First-principles data

- orthorhombic Hf5TaRu6 (space group Immm): SG4 N(E) within ~0.4 eV of EF 0.492 states/eV per atom
- monoclinic La8AsP2NS3 (space group C2/m): GGA-PBEsol N(E) within ~0.4 eV of EF 0.607 states/eV per atom, mixing energy relative to La8P3NS3 and La8As3NS3 in the R-3m structure 1.608 meV/atom